First-principles data

Crystal	Theory	Remark	Reaction energy (each species adsorbed separately) [eV]
elementary step CH₃C(CH)NCCH* → CH₃C(C)NCCH* + H* at the Co/Si-terminated (100) surface of CoSi	RPBE//rev-vdW-DF2	not checked against measurements	0.88